Computed values

crystal & symmetry & case & method & remark & result \\
\hline
rhombohedral GeSb$_{2}$Se$_{4}$ & R3m & As dopant on a Se site (next to 6 Sb), 1 in 16 & PET-OMAD-S (machine-learned potential) & doubtful: it includes the strain energy of another functional's geometry & substitution energy 0.7 eV \\
double perovskite strontium nickel molybdate(1 0 0) surface & I4/m & 11.1 Å film & PBE & not the ground state & ionization potential 4.9 eV \\